transition-state theory on r²SCAN+rVV10 run on amorphous HfO₂ with 6.7 OH per 100 Å² of surface, MoCl5 adsorbed on a full inhibitor layer of acetylacetone (enol) (bound by Hacac + OH* → C5H7O2* + H2O; 3.3 per nm²), 1.19 nm² cell, gas at 10 Pa (remark: not checked against measurements; an electron may have moved between the precursor and the surface; one patch of a glass that a learned potential made; the adsorbed precursor is ionized, so this holds only at about one per cell; with estimated vibrations) finished: lg θeq for molecular adsorption at 400 °C, with no reactions considered = -6.2
transition-state theory on rev-vdW-DF2//r²SCAN+rVV10 run on clean (100)-oriented TiN surface, bis(acetylacetonato)dicarbonylruthenium adsorbed, 1.78 nm² cell, gas at 10 Pa (remark: not checked against measurements; the adsorbed molecule has a nearly broken bond) finished: lg θeq for molecular adsorption at 250 °C, with no reactions considered = 0.0
r²SCAN+rVV10 run on amorphous SiO2 with 4.1 OH per nm², reaction O-[C3H9Si]* + Mn(iPr-amd)2 → O-Mn(iPr-amd)* + [C3H9Si]iPr-amd (Mn(iPr-amd)2 = bis(N,N'-diisopropylacetamidinato)manganese) at a full inhibitor layer of (dimethylamino)trimethylsilane (bound by SiMe3(NMe2) + H* → SiC3H9* + C2H7N; 2.8 per nm²), less one molecule per cell,, 1.45 nm² cell (remark: not checked against measurements; a higher saddle may lie on the way; an unconfirmed saddle; one patch of a glass that a learned potential made; the slab has a lower form) finished: transition-state energy referenced to the reactants at infinite separation = 2.05 eV